First-principles data

We ran r2SCAN on a Si₂Ge≡Ge• centre near the SiO$_2$/relaxed Si$_{0.5}$Ge$_{0.5}$(001) interface (0.9 Å into the Si0.5Ge0.5 from interface 1, total charge 0, reaction: Ge-H → H in one of that atom's back bonds) (remark: one path at one site in one model; the products have a lower arrangement; the same calculation in HSE06 missed its lab check) and found that its E$_{TS}$ − E$_{FS}$ is 0.17 eV and its energy of reaction (final minus initial state) is 1.40 eV.
When Ag on the Nb site (Ag$_{Nb}$) in ferroelectric NbLiO$_3$ [No. 161] is calculated with HSE06, the emission FWHM at 300 K for electron capture in charge state -2 is 0.70 eV.
When the gas-phase dissociation NbF5(NMe3) → NbF4(NMe3) + F is calculated with PBE0-D3(BJ)//ωB97X-D3(BJ) (remark: not checked against measurements), the 0 K bond dissociation energy is 5.21 eV.
When a Hf atom (bonded to 5 O at 1.95 to 2.12 Å; 2.1 Å from the defect's centre; 1.7 Å into the monoclinic HfO2 from the interface) at an O vacancy (charge +2; 3.5 Å into the monoclinic HfO2 from the interface) in a stack of monoclinic HfO2(001) on amorphous SiO2 is calculated with HSE06 ΔSCF (remark: atoms' shifts narrowly missed their lab check; one small model of the interface; atoms move off their sites; the defect has rebonded away from its first site; the frozen core made Hf's shifts 21% too large in test molecules), the Hf 4f XPS chemical shift from the mean line inside the monoclinic HfO$_2$ layer of the defect-free stack is 1.16 eV.
We ran PBEsol on r2SCAN geometries on Ta in an interstitial position (Ta$_{i}$) in NbN [No. 187] (remark: not checked against measurements; the whole cell distorts, so it may depend on the cell's size; it pushes an atom of Nb off its site) and found that its dissolution energy of Ta, referenced to bulk Ta is 11.31 eV.
When Ti-for-Si substitution at the Si-terminated CoSi$_2$(111)/N-terminated TaN(0001) (WC-type) CSL interface (one solute atom per 0.86 nm², matched at 7:12 surface cells, rotated by 10.9°, TaN strained by -2.2% and -2.2%) is calculated with PBEsol (remark: not checked against measurements; an idealized interface, with no sites tried inside the TaN; a lower structure may exist; the clean interface may be only metastable), the segregation energy at the most stable site, relative to a substitutional site in bulk CoSi$_2$ (negative = favorable segregation) is -2.08 eV.
When Mo$_3$Si [No. 223] (Cr3Si-type structure, in tension along [110], other stresses relaxed) is calculated with r2SCAN, the length of the most stretched Mo–Si bond at 0% tensile strain is 2.731 Å, the length of the most stretched Mo–Si bond at 1% tensile strain is 2.756 Å, the length of the most stretched Mo–Si bond at 2.5% tensile strain is 2.794 Å, the length of the most stretched Mo–Si bond at 5% tensile strain is 2.858 Å, the length of the most stretched Mo–Si bond at 7.5% tensile strain is 2.921 Å and the length of the most stretched Mo–Si bond at 10% tensile strain is 2.986 Å.
We ran PBEsol on an isolated In adatom at the A step of stepped Au(111) (square microfacet) (remark: the same calculation in r2SCAN+rVV10 missed its lab check on metal adatoms) and found that its adsorption energy at the step foot, relative to the free atom (negative = bound) is -3.613 eV.
When Zr on the Ce site (Zr$_{Ce}$) in cubic CeO$_2$ is calculated with DD-RSH-CAM, the ZPL position for electron capture by a center of charge +3 is 3.78 eV, the structural relaxation energy after a defect of charge +3 captures an electron is 1.51 eV, the avg. phonon energy (e⁻ capture at q = +3) is 91 meV, the classical barrier for electron capture by multiphonon emission at a center of charge +3 is 0.86 eV, the emission peak energy for radiative electron capture in charge state +3 is 2.28 eV and the emission FWHM at 300 K for electron capture in charge state +3 is 0.90 eV.
When the N self-interstitial complexed with the N self-interstitial (N$_{i}$–N$_{i}$) in AlN (charge +1, C1 symmetry, local vibrational mode: the 2nd highest of 3, shared by the defect's N and N) is calculated with RPBE at r2SCAN's lattice, the harm. freq. is 1196 cm^-1.
We ran ωB97M-V/SMD//B3LYP-D4 on the intermediate in the aqueous cleavage of the Si-H bond of SiH-H on an edge of a ten-atom cage cut from silicon and capped with H, as on a (100) face (a cluster model of silicon) by NH2O⁻ (3 further explicit waters, etchant at 1 mol/L, associative path; at this point: adduct) and found that its Si–H(leaving group) Wiberg bond index is 0.88, its q$_{IAO}$(central Si) is 0.53 e, its IAO charge on the leaving H is -0.17 e and its Si–O Wiberg index for the newly created bond is 0.38.
We ran r2SCAN on an O atom (neighbours Ga at 1.83 Å (which has 4 O), Ga at 1.85 Å (4 O), Zn at 2.05 Å (4 O)) in a-Ga-Zn-O (cation ratio Ga:Zn = 1:1) (defect-free, quenched sample 3) (remark: not checked against measurements; a learned potential made the glass) and found that its initial-state O 1s binding energy relative to the average for oxygen in the defect-free film is -0.14 eV.
We ran ωB97X-V on the gas-phase reaction MoO2(acac)2 + cyclo[NHSiH2NHSiH2] → MoO(cyclo[NSiH2NHSiH2])(acac)2(OH) (second reactant: a molecular model of a silazane ring of two Si; surface modeled: silicon nitride; acac: acetylacetonate) and found that its Mo Hirshfeld charge (product) is 0.98 e.
We ran PBEsol at r2SCAN's lattice on an Al monovacancy complexed with H in an interstitial position (V$_{Al}$–H$_{i}$) in theta-Al$_2$O$_3$ (charge -1, Cs symmetry) and found that its H-O bond distance at the defect site is 0.986 Å and its H...O separation between the hydrogen of the defect and the closest acceptor it points towards is 2.1 Å.
When the gas-phase oxidative addition Ru(CH3)Cp(CO) + GeH4 → RuH(GeH3)(CH3)Cp(CO) is calculated with ωB97M-V//ωB97X-D3(BJ) (remark: this method missed its lab check on transition metals' reaction enthalpies), the H(products) − H(reactants) at 298 K is -142.1 kJ mol⁻¹, the reaction Gibbs free energy (T = 100 °C, p = 1 bar) is -81.0 kJ mol⁻¹, the reaction Gibbs free energy (T = 200 °C, p = 1 bar) is -64.5 kJ mol⁻¹, the reaction Gibbs free energy (T = 300 °C, p = 1 bar) is -48.2 kJ mol⁻¹ and the reaction Gibbs free energy (T = 400 °C, p = 1 bar) is -32.1 kJ mol⁻¹.
We ran HISS on the V_O + 2H defect close to the a-Al$_2$O$_3$/1L-WSe$_2$ interface (1.7 Å into the amorphous Al2O3 from interface 1) (remark: one site in one model; includes a wider rearrangement of the stack; not checked against measurements) and found that its total energy gain from adding 2 free H atoms, charge state +1 throughout is 5.24 eV and its binding energy (positive if bound) relative to 2 free H atoms (Fermi level at mid-gap of monolayer WSe2) is 4.90 eV.
When a Zn atom (bonded to 4 O; 3.00 Å from the defect) at interstitial H (charge +1; as a hydroxyl; nearest metals Ga at 2.5 Å, Zn at 2.6 Å, Zn at 2.7 Å, Ga at 2.8 Å and Zn at 3.0 Å) in a-Ga-Zn-O (cation ratio Ga:Zn = 1:2) is calculated with r2SCAN (remark: such values missed their lab check; a learned potential made the glass; includes a lasting rearrangement of the glass), the C_Q (e²qQ/h) of ⁶⁷Zn is 21.6 MHz and the η$_Q$ is 0.44.
When a C atom (bonded to 2 H and C, and to 3 Mo of the surface; one of 2 alike) of intact adsorbed (2,4-dimethylpentadienyl)(ethylcyclopentadienyl)ruthenium on bare Mo(110) (coverage 0.89 per nm²) is calculated with r2SCAN ΔSCF on r2SCAN+rVV10 geometries (remark: its lab check passed, but had no case like this; partly dissociated, with a bond stretched by over 18%), the C 1s BE (vs. E$_F$, one-point calibration to experiment) is 284.34 eV.
We ran optB88-vdW//rev-vdW-DF2 on the step in which adsorbed RhCl(CO)$_2$ and adsorbed O react to give adsorbed RhCl(CO) and adsorbed CO$_2$ on Rh(100) (remark: the same calculation in rev-vdW-DF2 missed its lab check; the saddle is only one stage's, and another may be higher; a lower path, on which other bonds change too, may exist; DFT didn't follow the whole path) and found that its E$_a$ relative to separately adsorbed reactants is 1.29 eV.
When F on N's site next to Sc on Ga's site in wurtzite GaN [P63mc] (charge +2, atom: F with 1 Sc at 2.09 Å and 3 Ga at 2.19 to 2.31 Å, part of the defect) is calculated with r2SCAN, the ground-state Bader charge of F is -0.83 e.
When gaseous ScEt2(OH) (name: diethyl(hydroxo)scandium) is calculated with G0W0@ωB97X-D3(BJ)//ωB97X-D3(BJ) (remark: not checked against measurements), the binding energy of the occupied level numbered 1 from the HOMO, degenerate sets counted once is 8.1 eV, the binding energy of the occupied level numbered 2 from the HOMO, degenerate sets counted once is 8.5 eV, the binding energy of the occupied level numbered 3 from the HOMO, degenerate sets counted once is 11.1 eV, the binding energy of the occupied level numbered 4 from the HOMO, degenerate sets counted once is 12.3 eV, the binding energy of the occupied level numbered 5 from the HOMO, degenerate sets counted once is 13.0 eV and the binding energy of the occupied level numbered 6 from the HOMO, degenerate sets counted once is 14.6 eV.
We ran harmonic transition-state theory on rev-vdW-DF2 on the reaction Si2H6* → SiH3SiH2* + H* on Ru(0001) precovered with 2.5 acac per nm² (1.59 nm² cell, acac: acetylacetonate) (remark: this method missed its lab check on clean surfaces' barriers; an adsorbate has partly split; an adsorbed state may be short-lived; it may split as it lands) and found that its log10(k$_1$/s⁻¹), forward step, T = 200 °C is 12.7, its log10(k$_1$/s⁻¹), forward step, T = 300 °C is 12.8 and its log10(k$_1$/s⁻¹), forward step, T = 400 °C is 12.9.
When solid Lu(hmds)(C10H9)2 (C10H9 has SMILES Cc1cc2cccc[c-]2c1) (molecular crystal, space group P21/c, 4 formula units per primitive cell, hypothetical packing copied from the Gd analogue) is calculated with r2SCAN-D4//rev-vdW-DF2 (remark: the same calculation in rev-vdW-DF2 missed its lab check on differences between like compounds), the ΔE$_{sub}$ (static, no vibrations) is 131.0 kJ mol⁻¹, the ΔH$_{sub}$(298 K) estimated as ΔE$_{static}$ − 2RT is 126.1 kJ mol⁻¹ and the D4 London dispersion contribution to the sublimation energy (no vibrations) is 96.8 kJ mol⁻¹.
We ran optB88-vdW//rev-vdW-DF2 on the cleavage of one H atom from adsorbed CH$_3$NCH$_2$ to form CH$_3$NCH* and H* on the Sc/Si termination of ScSi(010) (axes chosen so that c < a < b) (remark: not checked against measurements) and found that its reaction energy relative to isolated adsorbed species, without coadsorbate interactions is 0.04 eV.